When zirconium vacancy in amorphous Zr61Ni39 (avg. over sites) is calculated with r2SCAN (remark: not checked against measurements; a learned potential made the glass; only 2 sites gave a value; sites were chosen for an easy hop of the host's atom), the Zr–vacancy exchange barrier for a neighbouring Zr atom is 0.37 eV.